r2SCAN meta-GGA predicts that rhombohedral Bi4 Rh4 S1 Se3 (R3) ([112̄0] axis strained uniaxially by +1.6%) has a volume of 21 Å³ per atom. DFT (PBEsol) predicts that tetragonal Ag1 Al1 Ti2 (P4/mmm) has a volume of 16 Å³ per atom. r2SCAN meta-GGA gives CuPt-ordered Ga₂AsP (R3m) a volume of 21 Å³ per atom. r2SCAN meta-GGA gives B7NP6 (I-4m2) (-2.4% uniaxial strain along [001]) a volume of 11 Å³ per atom.